Computed values

Calculations on Nb on the Hf site neighboring a missing O atom in baddeleyite-type hafnium dioxide (charge -2, spin 1/2, on the O site with 4 Hf at a mean 2.20 Å, about C1 symmetry, nucleus: Hf with 6 O at 2.10 to 2.22 Å, 3.09 Å from the atom with the most spin) with HSE06 hybrid DFT (remark: hardly checked against measurements for such a metal; the isotropic part lacks core polarization) yield a ¹⁷⁷Hf A-tensor eigenvalue of smallest magnitude of 15.1 MHz, a hafnium-177 hyperfine interaction tensor eigenvalue with the middle absolute value of 20.2 MHz and a ¹⁷⁷Hf principal hyperfine coupling constant (largest in magnitude) of 24.4 MHz.